DFT results

According to r2SCAN+rVV10//rev-vdW-DF2, Hf(HBr)(NH)Br* → Hf(NH)Br* + HBr* on Hf/N-terminated HfN(100) (remark: the same calculation in rev-vdW-DF2 missed its lab check; freeing the products takes more than this barrier; a reactant or product has no intact minimum; further bonds break past the saddle) has an ETS − EIS, with the adsorbed reactant as initial state of 0.19 eV.
At the RPBE//rev-vdW-DF2 level, the reaction Ru(C6H6)(chd)* → Ru(cyclo[CH2CHCHCHCHCH])(C6H6)* + H* on Ru(10-15) precovered with 5.9 NH per nm² (1.69 nm² cell, chd: 1,3-cyclohexadiene) (remark: the layer rearranges into a higher form than its reference, and a lower one may exist; the barrier may be far too high, as the path may not begin at the reactant's lowest pose; the search may have missed a lower arrangement of the layer; DFT didn't follow the whole path; the reactant is unbound in this method, so this means little) shows an ETS − EIS, with the adsorbed reactant as initial state of 1.34 eV.
At the r2SCAN+rVV10//rev-vdW-DF2 level, the reaction SiH₂N(C(CH₃)(NCH₃))(CH₃)* → SiHN(C(CH₃)(NCH₃))(CH₃)* + H* on Ni/Si-terminated NiSi(010) (axes b < a < c) (remark: the same calculation in rev-vdW-DF2 missed its lab check; the surface itself rearranges; the saddle is mainly another motion than the bond's breaking) shows an ETS − EIS, with the adsorbed reactant as initial state of 0.12 eV.
At the RPBE//rev-vdW-DF2 level, the Ir(acac)3* → Ir(CH₃C(O)CC(CH₃)O)(acac)2* + H* step on iridium (111) bearing 23.0 adsorbed B atoms per nm² (1.61 nm² cell, acac: acetylacetonate) (remark: the layer has a lower arrangement that the search missed; the barrier may be too high, as the path starts above the reactants' lowest state; the search may have missed a lower arrangement of the layer) shows an ETS − EIS, with the adsorbed reactant as initial state of 2.55 eV, an ETS relative to the gas-phase reactant of 2.32 eV and a difference in gas-referenced transition-state energy between the covered and clean surfaces (covered − clean) of 0.24 eV.
At the optB88-vdW//rev-vdW-DF2 level, the reaction cyclo[C(CHC)CCHCHCH]* → cyclo[C(CH)CCHCHCH]* + C* on Al-terminated Ni2Al3(10-11) (remark: the same calculation in rev-vdW-DF2 missed its lab check) shows an ETS − EIS, with the adsorbed reactant as initial state of 1.07 eV.
According to rev-vdW-DF2, the reaction Ti(CH3)Cl* → Ti(CH3)* + Cl* on Si/Ti-terminated C54-TiSi2(131) (axes a < b < c) (remark: this method missed its lab check) has an ETS − EIS, with the adsorbed reactant as initial state of 1.32 eV.
According to rev-vdW-DF2, the reaction Rh(CH2CHCH2)2(CH2CHCH)* → Rh(CH2CHCH2)2* + CH2CHCH* on Rh(100) (remark: this method missed its lab check; a bond is so stretched that an adsorbate may be little more than its pieces; the path may not begin at the reactant's pose) has an ETS − EIS, with the adsorbed reactant as initial state of 0.18 eV.
According to r2SCAN+rVV10//rev-vdW-DF2, the surface reaction NH₃_ads → NH₂_ads + H_ads on Mo(321) with 3.0 × 10¹⁴ cm⁻² of preadsorbed (CH₃)₃CN (slab cell with a surface area of 1.67 nm²) (remark: the same calculation in rev-vdW-DF2 missed its lab check on clean surfaces' barriers; the layer rearranges into a lower form than its reference; the layer has a lower arrangement that the search missed; counts from the reactant's rearranged layer; the top may be too high, as its layer is in a higher form than the reactant's; the search may have missed a lower arrangement of the layer) has an ETS − EIS, with the adsorbed reactant as initial state of 0.69 eV.
At the rev-vdW-DF2 level, the reaction Cu(hfac)(cod)* → Cu(CF3C(O)CC(CF3)O)(cod)* + H* on Al-terminated θ-CuAl2(001) precovered with 21.9 Cu per nm² (1.83 nm² cell, cod: 1,5-cyclooctadiene, hfac: hexafluoroacetylacetonate) (remark: this method missed its lab check on clean surfaces' barriers; the surface itself rearranges; the layer rearranges into a lower form than its reference; an adsorbed state may be short-lived; it may split as it lands; the barrier may be far too high, as the path may not begin at the reactant's lowest pose; counts from the reactant's rearranged layer; the top may be too high, as its layer is in a higher form than the reactant's; the layer is metastable) shows an ETS − EIS, with the adsorbed reactant as initial state of 1.41 eV.
At the optB88-vdW//rev-vdW-DF2 level, Al-terminated NiAl(100): AlH₂(N(CH₃)₂)* -> AlH(N(CH₃)₂)* + H* (remark: the same calculation in rev-vdW-DF2 missed its lab check) shows an ETS − EIS, with the adsorbed reactant as initial state of 0.40 eV and an ETS relative to the gas-phase reactant of -2.67 eV.
According to rev-vdW-DF2, SiHF₃* → SiF₃* + H* on Pt(111) (remark: this method missed its lab check; the path may rise further; it probably has a faster way to split; only an estimate, as no saddle converged) has an ETS − EIS, with the adsorbed reactant as initial state of 0.37 eV and an ETS relative to the gas-phase reactant of 0.15 eV.